{"formula": "CrCs2F6Na", "sg": "Fm-3m", "xc": "B1WC", "highest spin moment of any atom [μB]": 2.831}